Simulation summary

Calculations on a Zn atom (bonded to 4 O; to 5 O without the defect; 2.49 Å from the defect) at interstitial H (charge +1; as a hydroxyl; nearest metals Zn at 2.3 Å, Zn at 2.5 Å, Zn at 2.5 Å, In at 2.6 Å and Zn at 2.7 Å) in amorphous In-Zn oxide (In:Zn = 1:2) with HSE06 on r²SCAN geometries (remark: such values missed their lab check; a learned potential made the glass) yield a quadrupole coupling C_Q of ⁶⁷Zn of 22.9 MHz. Calculations on interstitial Si in BN (F-43m) (neutral) with PBEsol (partly with r²SCAN force constants) + T-matrix (remark: not checked against measurements; from a small supercell, whose images affect the defect strongly) yield a lowest resonant phonon-scattering frequency (sharp or broad, from the scattering phase shifts) of 5.4 THz. With optB86b-vdW on r²SCAN geometries, we obtain for Ga on C's site in HfC (Fm-3m) (rich limits set by the pure elements or spontaneous vacancies, ignoring other compounds) (remark: not checked against measurements) a solution energy (Hf-rich, Ga from bulk Ga) of 2.43 eV and a solution energy (C-rich, Ga from bulk Ga) of 3.84 eV. Calculations on the reaction Al(acac)* → Al* + acac* on Al/Cu-terminated θ-CuAl2(101) (acac: acetylacetonate) with RPBE//rev-vdW-DF2 (remark: DFT didn't follow the whole path) yield an activation barrier from the adsorbed reactant of 0.58 eV. Calculations on an intermediate of the gas-phase reaction Ru(EtCp)(dmpd) + Si(NH2)4 → Ru(EtCp)(NH2) + Si(NH2)3(CH(C(CH2)(CH3))2) (singlet, with both the old and the new bonds; second reactant: a molecular model of an amino group; surface modeled: silicon nitride; dmpd: 2,4-dimethylpentadienyl) with r²SCAN-D4//ωB97X-D3(BJ) (remark: not checked against measurements) yield an enthalpy at 298 K relative to the separated reactants of 107.4 kJ/mol. With HSE06 on r²SCAN geometries, we obtain for an O atom (bonded to 1 Ga and 3 Zn; 3.65 Å from the defect) at interstitial H (charge -1; as H on metal; nearest metals Ga at 1.6 Å, In at 2.1 Å, Zn at 2.9 Å, Zn at 3.4 Å and Zn at 3.4 Å) in amorphous In-Ga-Zn oxide (In:Ga:Zn = 1:2:1) (remark: such values missed their lab check; a learned potential made the glass; usually not the lowest form at this charge; includes a lasting rearrangement of the glass) a quadrupole coupling C_Q of ¹⁷O of 4.91 MHz. Calculations on a Mo atom (bonded to 6 C, and to Si of the surface) of intact adsorbed Mo(CO)6 on pristine (0001) facet of β-phase Si3N4 (coverage = 0.67/nm2) with r²SCAN+rVV10 (remark: the surface is metastable, as it has a lower form; at best metastable, as a reacted form is lower) yield a shortest bond length Mo-C of 1.98 Å, a longest bond length Mo-C of 2.22 Å, a bond length Mo-Si (to the surface) of 2.56 Å and a height above the adsorbate-free surface's top heavy atom of 2.1 Å. With optB88-vdW//rev-vdW-DF2, we obtain for Al(C2H5)F2(ads) on NiAl(100) with Al termination (remark: the same calculation in rev-vdW-DF2 missed its lab check) an adsorption energy (negative if bound) of -2.65 eV and a formation energy (against Al(s), CH4(g), HF(g) and H2(g)) of -4.20 eV. Calculations on a C atom (bonded to H, O and C, and to N of the surface) of intact adsorbed butanal on a-Si2N2O whose surface holds 1.7 NH2, 3.4 OH and 3.4 NH per nm² (coverage = 0.85/nm2) with r²SCAN on r²SCAN+rVV10 geometries (remark: one small patch, and a learned potential made the glass; the surface is metastable, as it has a lower form) yield a Bader charge of C (ground state) of 0.86 e, a Bader charge of C (with the core hole, counting its charge) of -0.26 e and an adsorbate's gain of Bader electrons with the core hole (which overstates the charge transfer) of 0.64. Calculations on a Si dangling bond (backed by three O) near the interface of SiO2 on Si0.75Ge0.25(110) strained to Si (4.3 Å into the amorphous SiO2 from interface 2, total charge 0, reaction: Si-H + HF → Si-F + H2) with HSE06 + transition-state theory with a kT/h prefactor (remark: one path at one site in one model; the products have a lower arrangement; not checked against measurements) yield a log10 of the zero-point-corrected reverse rate per second (at 125 °C) of -18.5 and a log10 of the zero-point-corrected reverse rate per second (at 400 °C) of -5.4. Calculations on the vacancy-As pair (V_Si–As_Si) in 4H-carborundum (most favourable atomic arrangement for each defect charge) with HSE06 hybrid DFT (remark: the spin is unsure; not checked against measurements) yield a lowest principal value of the elastic dipole (positive if it expands the crystal) (charge -1, Fermi level at the valence band top) of 4.4 eV, a middle principal value of the elastic dipole (positive if it expands the crystal) (charge -1, Fermi level at the valence band top) of 5.8 eV and a highest principal value of the elastic dipole (positive if it expands the crystal) (charge -1, Fermi level at the valence band top) of 11.2 eV. With RPBE on r²SCAN geometries, we obtain for Pt incorporated on the C sublattice in molybdenum monocarbide (MoC) (P-6m2, No. 187) (rich limits from the elemental reference phases or the onset of spontaneous vacancy formation, neglecting secondary compound phases) (remark: not checked against measurements) a solution energy (Mo-rich, Pt from bulk Pt) of 6.37 eV and a solution energy (C-rich, Pt from bulk Pt) of 6.74 eV. With r²SCAN+rVV10, we obtain for the reaction Sn-O-H* + SiCl4 → Sn-O-SiCl3* + HCl (next cycle's ligand exchange; following O-H* + SnCl4 → O-SnCl3* + HCl and then O-SnCl3* + H2O → O-SnCl2(OH)* + HCl and then O-SnCl2(OH)* + H2O → O-SnCl(OH)2* + HCl and then O-SnCl(OH)2* + H2O → O-Sn(OH)3* + HCl; the grafted Sn is bonded to one O and one OH of the surface) on α-cristobalite SiO2(101) surface with 4.9 single silanol groups/nm² (in-plane supercell area of 1.63 nm²) (remark: this method missed its lab check on barriers; a higher saddle may lie on the way; the starting surface has a lower form) an activation barrier (from the adsorbed state) of 0.42 eV, a transition-state energy (relative to the separated reactants) of -0.11 eV, a reverse barrier (from the adsorbed products) of 0.80 eV and an overall barrier (largest rise from any state to a later one, desorption included) of 0.42 eV. Calculations on fluorine trapped by the nitrogen vacancy in divanadium nitride (V2N) (P-31m, No. 162) (lowest-energy N site, F coordinated to 6 V) with r2SCAN meta-GGA yield a Bader charge of F of -0.88 e and a Bader volume of F of 8.1 Å³. Calculations on a single Au adatom at a close-packed step of Ir(100) with transition-state theory on r²SCAN+rVV10 (remark: this method missed its lab check on barriers) yield a rate per path of hopping along the step's foot (25 °C) of 260000 s⁻¹, a rate per path of hopping along the step's foot (100 °C) of 6.7e+06 s⁻¹, a rate per path of hopping along the step's foot (250 °C) of 2.7e+08 s⁻¹ and a rate per path of hopping along the step's foot (400 °C) of 2.1e+09 s⁻¹. With rev-vdW-DF2, we obtain for the band of the wag of NH2 bonded to Al (mixed with the torsion of NH2 bonded to Al; the 3rd highest in wavenumber of 4 such; 3 modes per cell) on AlN(0001), with NH2 on three in four of the top Al atoms and NH3 on the rest (1.0 nm² cell) (remark: not checked against measurements; the slab has an unscreened polarization field) an infrared intensity (per cell, field normal to the surface) of 2.1 km/mol. With r²SCAN-D4/SMD//B3LYP-D4 with no outer waters, we obtain for the aqueous conversion of [La(H3SiO4)2(H2O)6]⁺ (square antiprismatic, singlet, ligand bound by 2 O, protonated at O ×6) to [La(H3SiO4)2(H2O)4]⁺ (octahedral, singlet, ligand bound by 2 O, protonated at O ×6) (balanced by liquid water; ligand, in any protonation state: silicate) (remark: not checked against measurements) a standard Gibbs energy change at 25 °C of 21.7 kJ/mol. Calculations on the protonolysis reaction SnCl4(g) + H2O2(g) → Sn(OOH)Cl3(g) + HCl(g) with ωB97X-D3(BJ) yield a reaction entropy at 298 K and 1 bar of 6.6 J/(mol K) and a zero-point contribution to the reaction enthalpy of -10.6 kJ/mol. Calculations on gaseous AuC10H17N2 in the saturated vapor over solid Au2(C10H17N2)2 (C10H17N2 has SMILES CC1(C)CC2CC(C)(C)[N-]C2=N1) (orthorhombic molecular crystal in Pbca with 4 formula units in the unit cell) with r²SCAN-D4//rev-vdW-DF2 (remark: the same calculation in rev-vdW-DF2 missed its lab check on differences between like compounds; melting and decomposition are ignored; this method overstates metal-organics' vapor pressures, on average over tenfold) yield a mole fraction (at the temperature where the vapor pressure is 1 Torr) of 8.7e-21. Calculations on Ta diffusion along the (10-13)[1-210] symmetric tilt grain boundary in hcp Ru with r2SCAN meta-GGA (remark: this method missed its lab check) yield an energy of the substitutional Ta above the most stable state of Ta there of 0.00 eV and an energy of the pair of substitutional Ta and a vacancy on Ru sites above the most stable state of Ta there of 1.99 eV. Calculations on the gas-phase addition MoO2(acac)2 + Si2H6 → MoO(SiH3O)(SiH3)(acac)2 (acac: acetylacetonate) with ωB97M-V//ωB97X-D3(BJ) (remark: not checked against measurements; a lower saddle may exist) yield an activation enthalpy at 298 K (from separated reactants, singlet path) of 164.8 kJ/mol. Calculations on Ir incorporated on the Ge sublattice in rutile germanium oxide (charge 0, spin 1/2, about D2h symmetry, nucleus: Ge with 6 O at 1.88 to 1.91 Å, 3.44 Å from the atom with the most spin, mean of 4 alike) with HSE06 hybrid DFT (remark: the isotropic part lacks core polarization) yield a principal ⁷³Ge hyperfine value (smallest in size) of 0.80 MHz, a principal ⁷³Ge hyperfine value (middle in size) of 0.89 MHz and a principal ⁷³Ge hyperfine value (largest in size) of 0.96 MHz. Calculations on an O atom (of a hydroxyl; neighbours Ga at 1.89 Å (which has 4 O), Ga at 1.92 Å (4 O); H at 0.982 Å; 0.98 Å from the defect) at interstitial H (charge +1; as a hydroxyl; nearest metals Ga at 2.4 Å, Ga at 2.5 Å, Ga at 2.6 Å, Zn at 2.9 Å and Zn at 3.1 Å) in Ga-Zn-O in the amorphous phase (Ga:Zn at. ratio 1:1) with r2SCAN meta-GGA (remark: not checked against measurements; a learned potential made the glass; includes a lasting rearrangement of the glass; without the cell's charged background, about 0.2 eV higher per unit of positive charge; with the core hole its sign may differ) yield an initial-state O 1s binding-energy shift (relative to its element's mean in the defect-free film) of 1.12 eV and an initial-state O 1s binding-energy shift (relative to the same atom without the defect) of 0.62 eV. Calculations on the ligand transfer F* + Si(CH3)3(NMe2) → NMe2* + SiF(CH3)3, which hands NMe2 to a top Mg atom (originally bonded to 5 F) on (110) MgF2 (surface area of 1.58 nm² per cell) with r²SCAN+rVV10 yield a Bader charge of the reacting F atom at the transition state of -0.92 e, a Bader charge of the reacting Si atom at the transition state of 2.98 e and a Bader charge of the reacting N atom at the transition state of -1.24 e.